Simulation summary

gas-phase dissociative electron attachment e⁻ + SiMe(NH2)2 → Si(NH2)2 + CH3⁻
functional: CCSD(T)//ωB97X-D3(BJ)
remark: not checked against measurements
thermochemical threshold energy at 0 K: 1.54 eV

pristine surface of amorphous InGaZnO$_4$, surface Zn atom (bonded to 3 O, and to O of the adsorbate; 1.6 Å below the adsorbate-free surface's top heavy atom) beside intact adsorbed W(CO)6, coverage 0.86 per nm²
functional: HSE06 ΔSCF on r2SCAN+rVV10 geometries
remark: its lab check passed, but had no case like this; one small patch, and a learned potential made the glass; a bond of the surface opens
core-level Zn 2p3/2 binding-energy shift (relative to the substrate's own line): 0.31 eV

silicon (100) surface, 2×1 dimer reconstruction, with one hydrogen atom on each dimer atom, bis(cyclopentadienyl)ruthenium adsorbed, 1.18 nm² cell
functional: transition-state theory on rev-vdW-DF2//r2SCAN+rVV10
remark: not checked against measurements
Arrhenius activation energy of molecular desorption (250 °C): 0.42 eV
log10 of the rate constant of molecular desorption in s⁻¹ (150 °C): 11.2
log10 of the rate constant of molecular desorption in s⁻¹ (250 °C): 12.2
log10 of the rate constant of molecular desorption in s⁻¹ (350 °C): 12.8

gas-phase reaction Al(CH3CH(CH3)O)(CH3)2 + Si(O)(OSiH3)3 → Al(CH3CH(CH2)O)(CH3)2 + Si(OH)(OSiH3)3, second reactant: a molecular model of a non-bridging oxygen, which is an Si-O radical; surface modeled: silica
functional: PBE0-D3(BJ)//ωB97X-D3(BJ)
remark: not checked against measurements; the saddle lies below the separated products
activation enthalpy at 298 K (from separated reactants, doublet path): -139.9 kJ/mol

strained Ge(001)-2x1:H (−3.0% in-plane, negative for compression), reaction H* + H* → H2(g) (recombinative desorption) with one atom from each of two neighbouring top atoms that aren't dimerised (GeH-H and GeH-H), 2.41 nm² cell
functional: RPBE//r2SCAN+rVV10
remark: r2SCAN+rVV10 missed its lab check on barriers; a lower path may exist
activation barrier: 1.88 eV
reverse barrier (from the adsorbed products): 2.24 eV

the Si-terminated fluorite CoSi2(111) / 3 atomic planes of Ta-terminated rock-salt TaN(111) / Si-terminated fluorite CoSi2(111) junction, listed from the bottom up, matched at 9:13:9 surface cells, strained by up to 0.4%, each crystal's close-packed rows turned from the last one's by 14° then 14°, the two leads aligned
functional: LAK + Landauer transport
remark: the same calculation in r2SCAN missed its lab check on sharp joins of pure metals; an idealized interface
specific resistance: 3.01 fΩ m²
mean electron reflection probability: 71.1 %
Landauer conductance per area: 0.2361 ×10¹⁵ S/m²

the reaction CHC(C)OH* → CHC(C)O* + H* on Ir(211)
functional: r2SCAN+rVV10//rev-vdW-DF2
remark: not checked against measurements
reaction energy (each species adsorbed separately): -0.11 eV

W [Im$\bar{3}$m, #229], Ge_W at the 71° mixed 1/2⟨111⟩ dislocation, Burgers vector 1/2⟨111⟩, line along ⟨111⟩, glide plane (110), one defect per 8.2 Å of line
functional: DFT-PBEsol
distance from Ge to its nearest atom (at the core): 2.47 Å
Löwdin charge of Ge (at the core): -0.41 e
distance of its best site from the core's centre: 1.2 Å
excess Voronoi volume of its best site in the clean core: -3.1 %

the gas-phase dissociation 4-MeOC6H4NH2 → C6H6N (SMILES Nc1cc[c]cc1) + OCH3, parent molecule: 4-methoxyaniline
functional: ωB97M-V//ωB97X-D3(BJ)
remark: not checked against measurements
bond dissociation energy at 0 K: 4.30 eV

amorphous SiO$_2$ with 4.1 F/nm², ligand transfer F* + Al(CH3)3 → CH3* + AlF(CH3)2, which hands CH3 to a top Si atom (originally bonded to 3 O and 1 F), 1.45 nm² cell
functional: HSE06-D3(BJ)//r2SCAN+rVV10
remark: r2SCAN+rVV10 missed its lab check on barriers; one patch of a glass that a learned potential made
activation barrier (from the adsorbed state): 0.92 eV
transition-state energy (relative to the separated reactants): 0.25 eV
reverse barrier (from the adsorbed products): 1.66 eV
overall barrier (largest rise from any state to a later one, desorption included): 0.92 eV

cyclo-CH(CH$_2$CH$_3$)CH$_2$CH$_2$CH$_2$CH$_2$ adsorbed on Ru(10$\bar{1}$5)
functional: rev-vdW-DF2
zero-point energy change on adsorption: -0.06 eV
net Bader charge on the adsorbate: 0.01 e
work function change on adsorption (one adsorbate per 1.35 nm²): -0.72 eV
highest harmonic wavenumber of the adsorbate: 3012 cm-1

ReCoB [Pnma], r2SCAN structure, axes b < a < c
functional: LAK + Boltzmann transport with a constant mean free path
remark: not checked against measurements
transverse orbital magnetoresistance Δρ/ρ (averaged over three axes, with field times mean free path at 100 T nm): 1.4 %
transverse orbital magnetoresistance Δρ/ρ (averaged over three axes, with field times mean free path at 1000 T nm): 42 %
longitudinal orbital magnetoresistance Δρ/ρ (averaged over three axes, with field times mean free path at 100 T nm): 0.57 %
longitudinal orbital magnetoresistance Δρ/ρ (averaged over three axes, with field times mean free path at 1000 T nm): 9.9 %

C54 TiSi2(001) with one adsorbed Si atom per cell, 157 Å² surface cell, with a the shortest axis and c the longest
functional: r2SCAN + Boltzmann transport
remark: this method missed its lab check on pure metals; the bare face reconstructs in this cell
diffuseness 1 - p of electron scattering (share of drift momentum lost, 0 if specular): 0.449
added resistivity times thickness per surface of a thick film (averaged over current directions): 7.38 μΩ cm nm
added resistivity times thickness per surface of a thick film (current along [100]): 7.48 μΩ cm nm
added resistivity times thickness per surface of a thick film (current along [010]): 7.28 μΩ cm nm
diffuse-scattering cross-section per defect: 29.3 Å²
rise in resistivity times thickness over the clean surface's, scaled to one defect per nm²: 4.81 μΩ cm nm

Al(CH$_3$CH(CH$_2$)CH$_3$)Cl(ads) on Al$_3$Ti(110) (Al-terminated)
functional: rev-vdW-DF2
remark: this method missed its lab check
formation energy (against Al(s), CH4(g), HCl(g) and H2(g)): 0.10 eV

elementary step CH$_3$C(CH)O* → CH$_3$CCH* + O* at the Al/Co-terminated (110) surface of CoAl
functional: rev-vdW-DF2
remark: not checked against measurements
reaction energy (each species adsorbed separately): -1.07 eV

Sn interstitial in a-AlN, mean over cells' lowest sites
functional: HSE06 on r2SCAN geometries
remark: not checked against measurements; a learned potential made the glass
transition level above valence band (+2/+1): 1.65 eV
transition level above valence band (+1/0): 1.93 eV